First-principles data

compound, symmetry, functional, volume [Å³ per atom]
CaAs2, Pnma, SevenNet-0 (machine-learned potential), 23.5